{"formula": "ScZrRuZn", "sg": "P4mm", "xc": "DFT (r2SCAN)", "Im ε_inter at ħω = 3 eV": 12, "Im ε_inter at ħω = 5 eV": 9.8}
{"formula": "ZrTiPd4", "sg": "Cmcm", "xc": "DFT (r2SCAN)", "Im ε_inter at ħω = 3 eV": 22, "Im ε_inter at ħω = 5 eV": 10}
{"formula": "La2Pt3SnSi4", "sg": "P-4m2", "xc": "DFT (r2SCAN)", "Im ε_inter at ħω = 0.5 eV": 65, "Im ε_inter at ħω = 0.75 eV": 24, "Im ε_inter at ħω = 1 eV": 19, "Im ε_inter at ħω = 1.25 eV": 20, "Im ε_inter at ħω = 1.5 eV": 20, "Im ε_inter at ħω = 2 eV": 17}
{"formula": "Sc2InSb", "sg": "I-4m2", "xc": "DFT (r2SCAN)", "Im ε_inter at ħω = 0.5 eV": 17, "Im ε_inter at ħω = 0.75 eV": 24, "Im ε_inter at ħω = 1 eV": 23, "Im ε_inter at ħω = 1.25 eV": 25, "Im ε_inter at ħω = 1.5 eV": 25, "Im ε_inter at ħω = 2 eV": 21}
{"formula": "La6FeSn2", "sg": "Fm-3m", "xc": "DFT (r2SCAN)", "Im ε_inter at ħω = 3 eV": 18, "Im ε_inter at ħω = 5 eV": 7.5}
{"formula": "LaIrAl", "sg": "Pbcm", "xc": "DFT (r2SCAN)", "Im ε_inter at ħω = 0.5 eV": 35, "Im ε_inter at ħω = 0.75 eV": 26, "Im ε_inter at ħω = 1 eV": 20, "Im ε_inter at ħω = 1.25 eV": 23, "Im ε_inter at ħω = 1.5 eV": 23, "Im ε_inter at ħω = 2 eV": 25}
{"formula": "Y2PdGa7", "sg": "P4mm", "xc": "DFT (r2SCAN)", "Im ε_inter at ħω = 0.5 eV": 67, "Im ε_inter at ħω = 0.75 eV": 56, "Im ε_inter at ħω = 1 eV": 43, "Im ε_inter at ħω = 1.25 eV": 47, "Im ε_inter at ħω = 1.5 eV": 40, "Im ε_inter at ħω = 2 eV": 33}
{"formula": "Sc8CAs3S3", "sg": "R-3m", "xc": "DFT (r2SCAN)", "Im ε_inter at ħω = 3 eV": 8.9, "Im ε_inter at ħω = 5 eV": 6.5}
{"formula": "Li8BaAg4", "sg": "I4/mmm", "xc": "DFT (r2SCAN)", "Im ε_inter at ħω = 3 eV": 2.2, "Im ε_inter at ħω = 5 eV": 2.4}
{"formula": "ZrZnAl4", "sg": "Cmmm", "xc": "DFT (r2SCAN)", "Im ε_inter at ħω = 3 eV": 21, "Im ε_inter at ħω = 5 eV": 9.0}
{"formula": "ErCo6Ge6", "sg": "P6/mmm", "xc": "DFT (r2SCAN)", "Im ε_inter at ħω = 0.5 eV": 69, "Im ε_inter at ħω = 0.75 eV": 54, "Im ε_inter at ħω = 1 eV": 39, "Im ε_inter at ħω = 1.25 eV": 29, "Im ε_inter at ħω = 1.5 eV": 24, "Im ε_inter at ħω = 2 eV": 16}
{"formula": "La5As4Br", "sg": "I4/m", "xc": "r²SCAN+rVV10", "Im ε_inter at ħω = 0.5 eV": 5.1, "Im ε_inter at ħω = 0.75 eV": 1.7, "Im ε_inter at ħω = 1 eV": 0.80, "Im ε_inter at ħω = 1.25 eV": 0.39, "Im ε_inter at ħω = 1.5 eV": 0.37, "Im ε_inter at ħω = 2 eV": 3.8}